First-principles data

crystal & symmetry & functional & calculated band-gap energy [eV] \\
\hline
K2PdH4 & I4/mmm & DFT-HSE06 & 3.91 \\
YAl3C3 & P63/mmc & DFT-r2SCAN & 0.22 \\
B6O & R-3m & DFT-HSE06 & 2.81 \\
Al3PSe3 & Pc & DFT-r2SCAN & 1.84 \\